With RPBE, we obtain for N-doped Σ9 (114)[11̄0] symmetric tilt grain boundary of fcc Rh (one segregated atom for every 1.23 nm² of boundary) (remark: only its sign in r2SCAN was checked against measurements; the fracture surfaces are metastable) a ΔW_sep per solute atom (Rice-Wang), solute at the most stable site of either fracture surface, negative for embrittlement of -1.32 eV.
With harmonic transition-state theory on r2SCAN+rVV10//rev-vdW-DF2, we obtain for the dissociation of adsorbed Al(C₂H₅)(acac) into adsorbed Al(C₂H₅) and adsorbed acac on Al/Ni-terminated NiAl(110) (acac: acetylacetonate) (remark: the same calculation in rev-vdW-DF2 missed its lab check on barriers) a log₁₀ of the forward rate constant kf (s⁻¹) at 200 °C of 0.3, a log₁₀ of the forward rate constant kf (s⁻¹) at 300 °C of 2.6, a log₁₀ of the forward rate constant kf (s⁻¹) at 400 °C of 4.1 and a log10 of the backward rate constant in site⁻¹ s⁻¹ at 300 °C and unit coverages of 9.4.